First-principles data

Q³ α-cristobalite SiO₂(101) surface (4.9 SiOH nm⁻²), band of the Si-O stretch of OH bonded to Si (mixed with the motion of the slab's own bonds; 2 modes per cell) at the reacting site before the step O-HfI3* + H → O-HfI2* + HI (earlier: HfI4 binds at O-H and loses I as HI), cell area 1.6 nm² | PBEsol (remark: such values missed their lab check in r2SCAN+rVV10) | intensity-weighted band center in the harmonic approximation 931 cm⁻¹